Q: What does DFT (r2SCAN) give for monoclinic Ti6Ba2O11N2 (Cm, #8)?
A: The avg. Bader charge (Ba) is 1.64 e, the avg. Bader charge (Ti) is 2.26 e, the avg. Bader charge (O) is -1.26 e and the avg. Bader charge (N) is -1.53 e.

Q: What does r2SCAN+U+rVV10 give for orthorhombic TiBr2Cl (Amm2, #38)?
A: The avg. Bader charge (Ti) is 1.81 e, the avg. Bader charge (Br) is -0.58 e and the avg. Bader charge (Cl) is -0.65 e.

Task: estimate the DFT (r2SCAN) result for monoclinic In3Pd2Ba2 (C2/m, #12).
Answer: avg. Bader charge (Ba) 1.17 e, avg. Bader charge (Pd) -0.94 e and avg. Bader charge (In) -0.15 e

Task: estimate the r2SCAN+U result for Ag2MnF6 (P42/mnm).
Answer: avg. Bader charge (Ag) 0.89 e, avg. Bader charge (Mn) 2.23 e and avg. Bader charge (F) -0.67 e

Task: estimate the DFT (r2SCAN) result for YVPt6 (P4/mmm).
Answer: avg. Bader charge (Y) 1.79 e, avg. Bader charge (V) 1.44 e and avg. Bader charge (Pt) -0.54 e

Task: estimate the DFT (r2SCAN) result for tetragonal Ru5TaY2B2 (P4/mbm, #127).
Answer: avg. Bader charge (Y) 1.62 e, avg. Bader charge (Ta) 1.15 e, avg. Bader charge (Ru) -0.73 e and avg. Bader charge (B) -0.38 e

Q: What does DFT (r2SCAN) give for tetragonal CuCoZr4 (P4/mcc, #124)?
A: The avg. Bader charge (Zr) is 0.77 e, the avg. Bader charge (Co) is -1.75 e and the avg. Bader charge (Cu) is -1.32 e.

Task: estimate the r2SCAN+rVV10 result for tetragonal Ba4As2P (I-42d, #122).
Answer: avg. Bader charge (Ba) 1.27 e, avg. Bader charge (As) -1.67 e and avg. Bader charge (P) -1.74 e

Q: What does r2SCAN+rVV10 give for orthorhombic Ga2PbSe2S2 (Cccm, #66)?
A: The avg. Bader charge (Pb) is 1.13 e, the avg. Bader charge (Ga) is 1.20 e, the avg. Bader charge (Se) is -0.81 e and the avg. Bader charge (S) is -0.95 e.

Q: What does DFT (r2SCAN) give for rhombohedral Co7Y3B2 (R-3m, #166)?
A: The avg. Bader charge (Y) is 1.52 e, the avg. Bader charge (Co) is -0.48 e and the avg. Bader charge (B) is -0.58 e.

Q: What does DFT (r2SCAN) give for orthorhombic Mn3CP (Cmcm, #63)?
A: The avg. Bader charge (Mn) is 0.85 e, the avg. Bader charge (C) is -1.47 e and the avg. Bader charge (P) is -1.09 e.

Q: What does DFT (r2SCAN) give for monoclinic Pd2Ca3Sr2 (C2/m, #12)?
A: The avg. Bader charge (Sr) is 1.09 e, the avg. Bader charge (Ca) is 0.91 e and the avg. Bader charge (Pd) is -2.45 e.

Task: estimate the DFT (r2SCAN) result for tetragonal Cu3Ba2LiSb4 (P-4m2, #115).
Answer: avg. Bader charge (Li) 0.85 e, avg. Bader charge (Ba) 1.28 e, avg. Bader charge (Cu) -0.11 e and avg. Bader charge (Sb) -0.77 e

Task: estimate the DFT (r2SCAN) result for tetragonal Pt3MgSr2Sb4 (P-4m2, #115).
Answer: avg. Bader charge (Sr) 1.45 e, avg. Bader charge (Mg) 1.57 e, avg. Bader charge (Pt) -1.20 e and avg. Bader charge (Sb) -0.22 e

Q: What does r2SCAN+rVV10 give for monoclinic C8H8O3 (Cc, #9)?
A: The avg. Bader charge (C) is 0.31 e, the avg. Bader charge (H) is 0.15 e and the avg. Bader charge (O) is -1.21 e.

Task: estimate the DFT (r2SCAN) result for orthorhombic Y3LaB24 (Pmmm, #47).
Answer: avg. Bader charge (La) 1.75 e, avg. Bader charge (Y) 1.93 e and avg. Bader charge (B) -0.31 e

Q: What does r2SCAN+rVV10 give for La2YSe3 (P-3m1)?
A: The avg. Bader charge (La) is 1.49 e, the avg. Bader charge (Y) is 1.75 e and the avg. Bader charge (Se) is -1.58 e.

Q: What does DFT (r2SCAN) give for tetragonal ZnAg (I41/amd, #141)?
A: The avg. Bader charge (Ag) is -0.26 e and the avg. Bader charge (Zn) is 0.26 e.

Q: What does DFT (r2SCAN) give for corundum-type Tm2S3?
A: The avg. Bader charge (Tm) is 2.01 e and the avg. Bader charge (S) is -1.34 e.

Q: What does r2SCAN+U+rVV10 give for monoclinic VSnF2 (C2/m, #12)?
A: The avg. Bader charge (Sn) is 0.06 e, the avg. Bader charge (V) is 1.60 e and the avg. Bader charge (F) is -0.83 e.

Q: What does DFT (r2SCAN) give for orthorhombic Al3Fe2Y (Cmcm, #63)?
A: The avg. Bader charge (Y) is 1.59 e, the avg. Bader charge (Fe) is -1.97 e and the avg. Bader charge (Al) is 0.78 e.

Task: estimate the DFT (r2SCAN) result for orthorhombic Zn3PdCa (Cmcm, #63).
Answer: avg. Bader charge (Ca) 1.37 e, avg. Bader charge (Pd) -0.81 e and avg. Bader charge (Zn) -0.19 e

Task: estimate the DFT (r2SCAN) result for tetragonal Mn4ScGe6 (I-42m, #121).
Answer: avg. Bader charge (Sc) 1.59 e, avg. Bader charge (Mn) 0.14 e and avg. Bader charge (Ge) -0.36 e

Q: What does DFT (r2SCAN) give for orthorhombic AlIr4Mn3 (Pmmm, #47)?
A: The avg. Bader charge (Mn) is 0.96 e, the avg. Bader charge (Ir) is -1.28 e and the avg. Bader charge (Al) is 2.24 e.

Q: What does r2SCAN+U give for monoclinic V4Fe2O13 (P21/c, #14)?
A: The avg. Bader charge (Fe) is 2.04 e, the avg. Bader charge (V) is 2.32 e and the avg. Bader charge (O) is -1.03 e.

Task: estimate the r2SCAN+rVV10 result for orthorhombic AgTe2Se3 (Immm, #71).
Answer: avg. Bader charge (Ag) 0.39 e, avg. Bader charge (Te) 0.32 e and avg. Bader charge (Se) -0.34 e

Q: What does DFT (r2SCAN) give for Na6UMo4O18 (P-1)?
A: The avg. Bader charge (Na) is 0.90 e, the avg. Bader charge (U) is 3.10 e, the avg. Bader charge (Mo) is 2.70 e and the avg. Bader charge (O) is -1.07 e.

Task: estimate the DFT (r2SCAN) result for Lu2HgO4 (C2/m).
Answer: avg. Bader charge (Lu) 2.20 e, avg. Bader charge (Hg) 0.87 e and avg. Bader charge (O) -1.32 e

Task: estimate the DFT (r2SCAN) result for orthorhombic GaNiSr6 (Amm2, #38).
Answer: avg. Bader charge (Sr) 0.47 e, avg. Bader charge (Ni) -1.50 e and avg. Bader charge (Ga) -1.31 e

Q: What does DFT (r2SCAN) give for rhombohedral GdLiS2 (R-3m, #166)?
A: The avg. Bader charge (Li) is 0.91 e, the avg. Bader charge (Gd) is 1.92 e and the avg. Bader charge (S) is -1.42 e.

Q: What does DFT (r2SCAN) give for tetragonal Rh15Y5B4 (P4/mmm, #123)?
A: The avg. Bader charge (Y) is 1.74 e, the avg. Bader charge (Rh) is -0.57 e and the avg. Bader charge (B) is -0.04 e.

Q: What does DFT (r2SCAN) give for L10 PdCo?
A: The avg. Bader charge (Co) is 0.39 e and the avg. Bader charge (Pd) is -0.39 e.